Computed values

compound & symmetry & system & functional & result \\
\hline
Nb$_3$V$_8$Al & P3m1, trigonal & - & r²SCAN & density of electronic states g(E) within roughly 0.4 eV on either side of the Fermi level 1.098 states/eV per atom \\
RuCoGaSi & F-43m & - & HSE & density of electronic states g(E) within roughly 0.4 eV on either side of the Fermi level 0.292 states/eV per atom \\
FrNbOBr$_4$ & C2, monoclinic & S replacing O, substituted fraction x = 1/5 & r²SCAN+D3(BJ) & computed largest spacing between adjacent energy levels near the Fermi level 1.833 eV; computed energy gap between occupied and unoccupied states 1.833 eV \\
Zr$_2$TiN$_2$ & C2/m, monoclinic & (100)-oriented surface, t$_{film}$ = 9.2 Å & optB88-vdW & density of electronic states g(E) within roughly 0.2 eV on either side of the Fermi level 0.851 states/eV per atom \\
Ti2Al5 & I4/mmm & neutral Ti vacancy, 35-atom cell, Ti-rich & GGA-PBEsol & defect formation enthalpy ΔH$_f$ 2.0 eV \\
SrCaZn2Sn2 & P3m1 & Ba substituting for Sr, 1 in 4 & GGA-PBEsol & density of electronic states g(E) within roughly 0.4 eV on either side of the Fermi level 0.207 states/eV per atom \\
FeV2O4 & Fd-3m & - & HISS & largest atomic spin magnetic moment 3.495 μ_B \\
Ag$_3$SF$_2$ & C2/m, monoclinic & - & vdW-DF-C09 & density of electronic states g(E) within roughly 0.4 eV on either side of the Fermi level 0.266 states/eV per atom \\